DFT results

| compound | system | functional | remark | fraction of sites with thermodynamically stable charge state +2 [%] |
|---|---|---|---|---|
| vacant O site in amorphous In–Nb oxide (In:Nb = 5:1) | E_F = E_C, 12 sampled sites capable of trapping electrons | DFT (r2SCAN) | a learned potential made the glass; not checked against measurements; single trapped electrons weren't searched, and may be lower in hybrids | 100 |